Calculated properties

Formula & Space group & System & Method & Work function [eV] \\
\hline
Nb1 Sn2(1 0 1) slab & I4/mcm & 8.6 Å film & LDA & 4.39 \\